Task: estimate the r2SCAN+rVV10 result for tetragonal Mn2CuGa [P4/nmm].
Answer: average volume per atom 13 Å3/atom